r²SCAN+rVV10 run on AuBiO2 [No. 11], at 300 K finished: percentage ratio of third-order to harmonic forces under classical thermal sampling = 17, percent of heat-carrying phonon scattering due to four-phonon processes = 10, coherence contribution to lattice thermal conductivity in percent = 4
r²SCAN+rVV10 run on ScSrTe4Y [No. 10], at 300 K finished: percentage ratio of third-order to harmonic forces under classical thermal sampling = 19, percent of heat-carrying phonon scattering due to four-phonon processes = 6, coherence contribution to lattice thermal conductivity in percent = 3